DFT results

We ran r2SCAN+SOC on barium silver titanium sulfide (BaAg$_{2}$TiS$_{4}$) (space group I222, #23) and found that its electron band mass is 0.72 m_e.
When Sn$_{3}$GeI$_{8}$ (space group R$\bar{3}$m, #166) is calculated with GLLB-SC, the electron band mass is 0.38 m_e.
We ran AM05 on cesium potassium manganese hydride (CsKMnH$_{6}$) (space group F$\bar{4}$3m, #216) and found that its electron band mass is 3.25 m_e.
When ScAlSi$_{2}$O$_{7}$ (space group C2, #5) is calculated with DFT (PBE), the electron band mass is 1.72 m_e.
We ran GLLB-SC on a sheet of α-platinum(IV) oxide (space group P$\bar{3}$m1, #164) (2-layer) and found that its electron band mass is 1.39 m_e.
We ran DFT (PBEsol) on K$_{2}$O$_{6}$BrCl (space group R3m, #160) and found that its electron band mass is 0.98 m_e.
When lanthanum yttrium tantalum oxide (LaYTa$_{2}$O$_{8}$) (space group P2, #3) is calculated with DFT (PBEsol), the electron band mass is 1.70 m_e.
When aluminum indium oxide (AlInO$_{3}$) (space group C2/m, #12) is calculated with DFT (PBE), the electron band mass is 0.29 m_e.
When a sheet of Janus SnSSe (2-layer) is calculated with PBE+D3, the electron band mass is 0.35 m_e.
When TaNbN2 (space group C2) is calculated with revTPSS (remark: doubtful), the electron band mass is 0.46 m_e.
We ran rev-vdW-DF2 on a sheet of PtPdSe$_{2}$S$_{2}$ (space group Pc, #7) (2-layer) and found that its electron band mass is 0.58 m_e.
When ScTaO$_{4}$ (scandium tantalate) (space group C2/m, #12) is calculated with DFT (PBEsol), the electron band mass is 0.93 m_e.